Computed values

When B4N3As (P-6m2, hexagonal) (in the B4N3P lattice) is calculated with rev-vdW-DF2 (remark: doubtful: the gap is so narrow that the bands may be inverted), the directionally averaged hole effective mass (harmonic mean) is 0.420 m₀. We ran WC on InGaAl2O6 (R3, rhombohedral) (biaxially strained by -1.2% in the (0001) plane) and found that its directionally averaged hole effective mass (harmonic mean) is 1.732 m₀. When alpha-quartz SiO2 (P3121) (-1.2% biaxial strain in the (0001) plane) is calculated with revPBE (remark: doubtful), the directionally averaged hole effective mass (harmonic mean) is 3.379 m₀. We ran PBE+D4 on Cs2LiGaH4F2 (C2/m) (+2% uniaxial strain along [001], other dimensions held) and found that its directionally averaged hole effective mass (harmonic mean) is 1.032 m₀. When BaHgGeSe4 (Ama2, orthorhombic) (+3.6% shear deformation between [001] and [010]) is calculated with LAK, the directionally averaged hole effective mass (harmonic mean) is 0.808 m₀. We ran DFT-PBE on In2AlN3 (Cmc21) (-0.8% biaxial strain in the (100) plane) and found that its directionally averaged hole effective mass (harmonic mean) is 0.336 m₀, its E(ε) − E(0) is 1.476 meV per atom and its direction-averaged in-plane stress σ_ip (positive for tension) is -2.115 GPa. When MgZnO2 (Cm) (-1% biaxial strain in the (100) plane) is calculated with DFT (r2SCAN) (remark: doubtful), the directionally averaged hole effective mass (harmonic mean) is 1.196 m₀. When AuBiCl4 (C2/m, monoclinic) is calculated with PBE+D3(BJ) (remark: doubtful), the directionally averaged hole effective mass (harmonic mean) is 1.775 m₀. We ran PBE+D3+SOC on Cd2SnGeO6 (R3, rhombohedral) (biaxially strained by -0.5% in the (0001) plane) and found that its directionally averaged hole effective mass (harmonic mean) is 1.992 m₀. When InFeO3 (R32, rhombohedral) is calculated with DFT-PBE (remark: doubtful), the directionally averaged hole effective mass (harmonic mean) is 1.876 m₀. When WO3 (P4/nmm) is calculated with DFT-PBEsol (remark: doubtful), the directionally averaged hole effective mass (harmonic mean) is 1.633 m₀. We ran DFT (r2SCAN) on Cd6TeS3Se2 (Cm, monoclinic) (biaxially strained by +1% in the (001) plane) (remark: doubtful) and found that its directionally averaged hole effective mass (harmonic mean) is 0.369 m₀. We ran DFT-PBE on Ruddlesden–Popper Sr3Ti2O7 (I4/mmm, tetragonal) (biaxially strained by +2% in the (001) plane) and found that its directionally averaged hole effective mass (harmonic mean) is 1.466 m₀, its E(ε) − E(0) is 8.212 meV per atom and its direction-averaged in-plane stress σ_ip (positive for tension) is 4.880 GPa. We ran r2SCAN+D3(BJ) on CdSnO3 (R32, rhombohedral) (remark: doubtful) and found that its directionally averaged hole effective mass (harmonic mean) is 1.645 m₀. When Hf3S5Se (P3m1, trigonal) is calculated with DFT (LDA), the directionally averaged hole effective mass (harmonic mean) is 0.283 m₀. We ran LAK on AsSb3STe5 (R3m, rhombohedral) (remark: doubtful: the gap is so narrow that the bands may be inverted) and found that its directionally averaged hole effective mass (harmonic mean) is 0.059 m₀. We ran TPSS on Zn4SeTe3 (R3m, rhombohedral) and found that its directionally averaged hole effective mass (harmonic mean) is 0.218 m₀. When HfZr3S8 (P-4m2, tetragonal) is calculated with DFT-PBE, the directionally averaged hole effective mass (harmonic mean) is 0.392 m₀. We ran DFT-PBE on TaNbO5 (P2_1/m, monoclinic) (+3.38% shear deformation between [010] and [100]) and found that its directionally averaged hole effective mass (harmonic mean) is 2.447 m₀, its E(ε) − E(0) is 2.790 meV per atom and its shear component of the stress tensor is 1.858 GPa. We ran DFT (LDA) on hexagonal Na3Sb and found that its directionally averaged hole effective mass (harmonic mean) is 0.202 m₀. We ran PBE+D3(BJ) on InAlN2 (P3m1, trigonal) and found that its directionally averaged hole effective mass (harmonic mean) is 0.424 m₀. When SrTaSbO6 (F-43m, cubic) is calculated with LAK (remark: doubtful), the directionally averaged hole effective mass (harmonic mean) is 1.443 m₀. When AuAlSe2 (Pmn21) (+2.4% uniaxial strain along [100], other dimensions held) is calculated with PBE+D3(BJ), the directionally averaged hole effective mass (harmonic mean) is 0.275 m₀, the E(ε) − E(0) is 3.936 meV per atom and the uniaxial stress σ (positive in tension) is 2.301 GPa. When HfZrSi2Se8 (I-4m2, tetragonal) is calculated with DFT-PBEsol, the directionally averaged hole effective mass (harmonic mean) is 0.841 m₀.